ILi (P6_3/mmc); r²SCAN+rVV10 shifted to the HSE06 gap; optical absorption edge at 1 μm⁻¹ (direct transitions only) 5.41 eV; calculated absorption threshold measured from the band-gap energy 0.04 eV; optical absorption edge at 10 μm⁻¹ (direct transitions only) 5.79 eV; α_dir(589 nm) 0.00 per μm; ideal solar cell efficiency for a 0.5 μm thick absorber with direct absorption only 0.0 %
CoOSeSr (P6_3mc); r²SCAN shifted to the HSE06 gap; optical absorption edge at 1 μm⁻¹ (direct transitions only) 3.22 eV; calculated absorption threshold measured from the band-gap energy 0.02 eV; optical absorption edge at 10 μm⁻¹ (direct transitions only) 3.47 eV; α_dir(589 nm) 0.00 per μm; ideal solar cell efficiency for a 0.5 μm thick absorber with direct absorption only 2.7 %
C20H17NO8S2 (P1); r²SCAN+rVV10 shifted to the HSE06 gap; optical absorption edge at 1 μm⁻¹ (direct transitions only) 3.71 eV; calculated absorption threshold measured from the band-gap energy 0.06 eV; optical absorption edge at 10 μm⁻¹ (direct transitions only) 3.80 eV; α_dir(589 nm) 0.00 per μm; ideal solar cell efficiency for a 0.5 μm thick absorber with direct absorption only 0.5 %
YAP (AlO3Y); r²SCAN shifted to the HSE06 gap; optical absorption edge at 1 μm⁻¹ (direct transitions only) 7.61 eV; calculated absorption threshold measured from the band-gap energy 0.25 eV; optical absorption edge at 10 μm⁻¹ (direct transitions only) 7.95 eV; α_dir(589 nm) 0.00 per μm; ideal solar cell efficiency for a 0.5 μm thick absorber with direct absorption only 0.0 %
SrEuCl2F2 (P4mm); r²SCAN shifted to the HSE06 gap; optical absorption edge at 1 μm⁻¹ (direct transitions only) 3.60 eV; calculated absorption threshold measured from the band-gap energy 0.24 eV; optical absorption edge at 10 μm⁻¹ (direct transitions only) 4.64 eV; α_dir(589 nm) 0.00 per μm; ideal solar cell efficiency for a 0.5 μm thick absorber with direct absorption only 1.0 %
Cl3CrFK2 (Immm); r²SCAN+U shifted to the HSE06 gap; optical absorption edge at 1 μm⁻¹ (direct transitions only) 3.36 eV; calculated absorption threshold measured from the band-gap energy 0.72 eV; optical absorption edge at 10 μm⁻¹ (direct transitions only) 3.43 eV; α_dir(589 nm) 0.00 per μm; ideal solar cell efficiency for a 0.5 μm thick absorber with direct absorption only 1.4 %
CaC8O4F4·4H2O (P21/m); r²SCAN+rVV10 shifted to the HSE06 gap; optical absorption edge at 1 μm⁻¹ (direct transitions only) 4.63 eV; calculated absorption threshold measured from the band-gap energy 0.06 eV; optical absorption edge at 10 μm⁻¹ (direct transitions only) 4.65 eV; α_dir(589 nm) 0.00 per μm; ideal solar cell efficiency for a 0.5 μm thick absorber with direct absorption only 0.0 %
C20H20CuN10O8 (P-1); r²SCAN+rVV10 shifted to the HSE06 gap; optical absorption edge at 1 μm⁻¹ (direct transitions only) 3.31 eV; calculated absorption threshold measured from the band-gap energy 0.02 eV; optical absorption edge at 10 μm⁻¹ (direct transitions only) 5.72 eV; α_dir(589 nm) 0.00 per μm; ideal solar cell efficiency for a 0.5 μm thick absorber with direct absorption only 0.7 %
MgO3S (R-3); r²SCAN shifted to the HSE06 gap; optical absorption edge at 1 μm⁻¹ (direct transitions only) 6.46 eV; calculated absorption threshold measured from the band-gap energy 0.03 eV; optical absorption edge at 10 μm⁻¹ (direct transitions only) 6.78 eV; α_dir(589 nm) 0.00 per μm; ideal solar cell efficiency for a 0.5 μm thick absorber with direct absorption only 0.0 %
B12BrH12K3 (R-3m); r²SCAN shifted to the HSE06 gap; optical absorption edge at 1 μm⁻¹ (direct transitions only) 6.38 eV; calculated absorption threshold measured from the band-gap energy 0.20 eV; optical absorption edge at 10 μm⁻¹ (direct transitions only) 7.17 eV; α_dir(589 nm) 0.00 per μm; ideal solar cell efficiency for a 0.5 μm thick absorber with direct absorption only 0.0 %
Li3Cu3Ta2S8 (I222); r²SCAN shifted to the HSE06 gap; optical absorption edge at 1 μm⁻¹ (direct transitions only) 3.38 eV; calculated absorption threshold measured from the band-gap energy 0.22 eV; optical absorption edge at 10 μm⁻¹ (direct transitions only) 3.65 eV; α_dir(589 nm) 0.00 per μm; ideal solar cell efficiency for a 0.5 μm thick absorber with direct absorption only 2.0 %
EuIO6Zn (P312); r²SCAN shifted to the HSE06 gap; optical absorption edge at 1 μm⁻¹ (direct transitions only) 2.75 eV; calculated absorption threshold measured from the band-gap energy 0.07 eV; optical absorption edge at 10 μm⁻¹ (direct transitions only) 2.77 eV; α_dir(589 nm) 0.00 per μm; ideal solar cell efficiency for a 0.5 μm thick absorber with direct absorption only 7.7 %
C6Cs3N6NaRe6S8 (Pmna); r²SCAN shifted to the HSE06 gap; optical absorption edge at 1 μm⁻¹ (direct transitions only) 3.47 eV; calculated absorption threshold measured from the band-gap energy 0.52 eV; optical absorption edge at 10 μm⁻¹ (direct transitions only) 3.72 eV; α_dir(589 nm) 0.00 per μm; ideal solar cell efficiency for a 0.5 μm thick absorber with direct absorption only 1.9 %
Be2H7LiNa2 (P-42_1m); r²SCAN shifted to the HSE06 gap; optical absorption edge at 1 μm⁻¹ (direct transitions only) 6.45 eV; calculated absorption threshold measured from the band-gap energy 0.50 eV; optical absorption edge at 10 μm⁻¹ (direct transitions only) 6.55 eV; α_dir(589 nm) 0.00 per μm; ideal solar cell efficiency for a 0.5 μm thick absorber with direct absorption only 0.0 %
Ga4O7Sn (Pmn2_1); r²SCAN shifted to the HSE06 gap; optical absorption edge at 1 μm⁻¹ (direct transitions only) 4.25 eV; calculated absorption threshold measured from the band-gap energy 0.35 eV; optical absorption edge at 10 μm⁻¹ (direct transitions only) 4.51 eV; α_dir(589 nm) 0.00 per μm; ideal solar cell efficiency for a 0.5 μm thick absorber with direct absorption only 0.0 %
C16H13N3S2 (P2_1); r²SCAN+rVV10 shifted to the HSE06 gap; optical absorption edge at 1 μm⁻¹ (direct transitions only) 4.17 eV; calculated absorption threshold measured from the band-gap energy 0.21 eV; optical absorption edge at 10 μm⁻¹ (direct transitions only) 4.38 eV; α_dir(589 nm) 0.00 per μm; ideal solar cell efficiency for a 0.5 μm thick absorber with direct absorption only 0.0 %
F6Mn2Sr (P-31m); r²SCAN+U shifted to the HSE06 gap; optical absorption edge at 1 μm⁻¹ (direct transitions only) 5.99 eV; calculated absorption threshold measured from the band-gap energy 1.33 eV; optical absorption edge at 10 μm⁻¹ (direct transitions only) 8.65 eV; α_dir(589 nm) 0.00 per μm; ideal solar cell efficiency for a 0.5 μm thick absorber with direct absorption only 0.0 %
cupromolybdite (Cu3Mo2O9); r²SCAN shifted to the HSE06 gap; optical absorption edge at 1 μm⁻¹ (direct transitions only) 3.51 eV; calculated absorption threshold measured from the band-gap energy 0.07 eV; optical absorption edge at 10 μm⁻¹ (direct transitions only) 3.62 eV; α_dir(589 nm) 0.00 per μm; ideal solar cell efficiency for a 0.5 μm thick absorber with direct absorption only 1.2 %
CsLuP2O7 (P21/c); r²SCAN shifted to the HSE06 gap; optical absorption edge at 1 μm⁻¹ (direct transitions only) 7.86 eV; calculated absorption threshold measured from the band-gap energy 0.90 eV; optical absorption edge at 10 μm⁻¹ (direct transitions only) 8.58 eV; α_dir(589 nm) 0.00 per μm; ideal solar cell efficiency for a 0.5 μm thick absorber with direct absorption only 0.0 %
CsSnF5 (P4/mmm); r²SCAN shifted to the HSE06 gap; optical absorption edge at 1 μm⁻¹ (direct transitions only) 7.67 eV; calculated absorption threshold measured from the band-gap energy 0.59 eV; optical absorption edge at 10 μm⁻¹ (direct transitions only) 8.11 eV; α_dir(589 nm) 0.00 per μm; ideal solar cell efficiency for a 0.5 μm thick absorber with direct absorption only 0.0 %
B2Er5F9O6 (C2/c); r²SCAN shifted to the HSE06 gap (remark: 4f levels left out); optical absorption edge at 1 μm⁻¹ (direct transitions only) 8.50 eV; calculated absorption threshold measured from the band-gap energy 0.42 eV; optical absorption edge at 10 μm⁻¹ (direct transitions only) 8.80 eV; α_dir(589 nm) 0.00 per μm; ideal solar cell efficiency for a 0.5 μm thick absorber with direct absorption only 0.0 %
Br3Ca6N2P (C2/m); r²SCAN shifted to the HSE06 gap; optical absorption edge at 1 μm⁻¹ (direct transitions only) 3.18 eV; calculated absorption threshold measured from the band-gap energy 0.16 eV; optical absorption edge at 10 μm⁻¹ (direct transitions only) 3.43 eV; α_dir(589 nm) 0.00 per μm; ideal solar cell efficiency for a 0.5 μm thick absorber with direct absorption only 3.1 %
Hg2O7Te2 (C2/c); r²SCAN shifted to the HSE06 gap; optical absorption edge at 1 μm⁻¹ (direct transitions only) 3.22 eV; calculated absorption threshold measured from the band-gap energy 0.15 eV; optical absorption edge at 10 μm⁻¹ (direct transitions only) 3.61 eV; α_dir(589 nm) 0.00 per μm; ideal solar cell efficiency for a 0.5 μm thick absorber with direct absorption only 2.6 %
HMgTe (C2/m); r²SCAN+rVV10 shifted to the HSE06 gap; optical absorption edge at 1 μm⁻¹ (direct transitions only) 3.86 eV; calculated absorption threshold measured from the band-gap energy 0.27 eV; optical absorption edge at 10 μm⁻¹ (direct transitions only) 4.21 eV; α_dir(589 nm) 0.00 per μm; ideal solar cell efficiency for a 0.5 μm thick absorber with direct absorption only 0.2 %
Li2MoN4Si (I-4); r²SCAN shifted to the HSE06 gap; optical absorption edge at 1 μm⁻¹ (direct transitions only) 3.55 eV; calculated absorption threshold measured from the band-gap energy 0.42 eV; optical absorption edge at 10 μm⁻¹ (direct transitions only) 4.10 eV; α_dir(589 nm) 0.00 per μm; ideal solar cell efficiency for a 0.5 μm thick absorber with direct absorption only 1.2 %
CuO8P2Sr2 (C2/m); r²SCAN shifted to the HSE06 gap; optical absorption edge at 1 μm⁻¹ (direct transitions only) 4.26 eV; calculated absorption threshold measured from the band-gap energy 0.06 eV; optical absorption edge at 10 μm⁻¹ (direct transitions only) 4.26 eV; α_dir(589 nm) 0.00 per μm; ideal solar cell efficiency for a 0.5 μm thick absorber with direct absorption only 0.0 %
AgCdCl5K2 (Cmc2_1); r²SCAN+rVV10 shifted to the HSE06 gap; optical absorption edge at 1 μm⁻¹ (direct transitions only) 4.18 eV; calculated absorption threshold measured from the band-gap energy 0.52 eV; optical absorption edge at 10 μm⁻¹ (direct transitions only) 5.40 eV; α_dir(589 nm) 0.00 per μm; ideal solar cell efficiency for a 0.5 μm thick absorber with direct absorption only 0.2 %
langasite Ba3Fe3O14Si2Ta; r²SCAN+U shifted to the HSE06 gap; optical absorption edge at 1 μm⁻¹ (direct transitions only) 4.38 eV; calculated absorption threshold measured from the band-gap energy 0.29 eV; optical absorption edge at 10 μm⁻¹ (direct transitions only) 4.65 eV; α_dir(589 nm) 0.00 per μm; ideal solar cell efficiency for a 0.5 μm thick absorber with direct absorption only 0.0 %
Ba2DyUO6 (I4/m); r²SCAN+U shifted to the HSE06 gap (remark: 4f levels left out); optical absorption edge at 1 μm⁻¹ (direct transitions only) 5.53 eV; calculated absorption threshold measured from the band-gap energy 1.51 eV; optical absorption edge at 10 μm⁻¹ (direct transitions only) 5.72 eV; α_dir(589 nm) 0.00 per μm; ideal solar cell efficiency for a 0.5 μm thick absorber with direct absorption only 0.0 %
C2H8BiGeNS4 (P21); r²SCAN+rVV10 shifted to the HSE06 gap; optical absorption edge at 1 μm⁻¹ (direct transitions only) 3.00 eV; calculated absorption threshold measured from the band-gap energy 0.15 eV; optical absorption edge at 10 μm⁻¹ (direct transitions only) 3.54 eV; α_dir(589 nm) 0.00 per μm; ideal solar cell efficiency for a 0.5 μm thick absorber with direct absorption only 4.1 %
Br4Cl3Mn2Rb3 (Immm); r²SCAN+U+rVV10 shifted to the HSE06 gap; optical absorption edge at 1 μm⁻¹ (direct transitions only) 5.23 eV; calculated absorption threshold measured from the band-gap energy 0.29 eV; optical absorption edge at 10 μm⁻¹ (direct transitions only) 5.40 eV; α_dir(589 nm) 0.00 per μm; ideal solar cell efficiency for a 0.5 μm thick absorber with direct absorption only 0.0 %
F4Fr2Pb (I4/mmm); r²SCAN shifted to the HSE06 gap + spin-orbit coupling; optical absorption edge at 1 μm⁻¹ (direct transitions only) 3.77 eV; calculated absorption threshold measured from the band-gap energy 0.05 eV; optical absorption edge at 10 μm⁻¹ (direct transitions only) 5.03 eV; α_dir(589 nm) 0.00 per μm; ideal solar cell efficiency for a 0.5 μm thick absorber with direct absorption only 0.3 %